Calculated properties

## lanthanum palladium gold germanide LaPdAuGe2, slab model of the (100) surface, about 9 Å thick (on the ordered crystal's own axes), with Cd for the outermost Au
LDA results
work function: 4.38 eV

## W-Rh compound WRh3 (Pmmn, #59)
vdW-DF-cx results
density of states within about 0.2 eV of the Fermi level: 0.839 states/eV per atom

## strontium monoxide (SrO), slab model of the (10-11) surface, about 15 Å thick, with S for the outermost O
r²SCAN-L results
calculated smallest direct gap: 1.492 eV

## A15 Ta3Au (Pm-3n, #223), vanadium replacing Au, 1 in 8
r²SCAN results
density of states within about 0.4 eV of the Fermi level: 0.967 states/eV per atom

## Fe-Pt-Ni compound Fe2Pt3Ni3 (F222, #22), neutral Ni antisite on the Pt site (next to 4 Fe, 4 Ni and 4 Pt), 32-atom cell
HSEsol results
remark: doubtful: the cells may be in different spin or electronic states, so their differences needn't come from the stated change
density of states within about 0.4 eV of the Fermi level: 0.258 states/eV per atom
spin polarisation near the Fermi level: -36.70 %
net spin moment of the cell: 45.23 μB

## Eu-Pd compound Eu5Pd2 (C2/c, #15), (001) surface, 11.4 Å film
r²SCAN results
work function: 2.80 eV

## CuAl5 (P-6m2)
PBEsol results
density of states within about 0.4 eV of the Fermi level: 0.410 states/eV per atom

## barium vanadium oxide Ba2VO4 (I4/mmm, #139), (001) surface, 19.9 Å film
MS0 results
net magnetic moment: 0.14 μB/atom